Simulation summary

Task: estimate the scalar-relativistic r2SCAN result for the isolated neutral Fe–Pb diatomic system (lowest-energy electronic state found).
Answer: highest occupied orbital energy (1.4 Å apart) -4.16 eV, highest occupied orbital energy (1.5 Å apart) -4.37 eV, highest occupied orbital energy (1.6 Å apart) -4.41 eV, highest occupied orbital energy (1.8 Å apart) -4.49 eV, highest occupied orbital energy (2 Å apart) -4.54 eV and highest occupied orbital energy (2.2 Å apart) -4.42 eV